DFT results

Mn substituting for Al at the Σ3 (111)[1-10] symmetric tilt grain boundary in CsCl-type RhAl, substituting on the most compressed Al site, one solute atom per 0.61 nm²
functional: r²SCAN
remark: not checked against measurements
energy of the segregated solute minus that of the solute on a substitutional site in bulk RhAl: 0.03 eV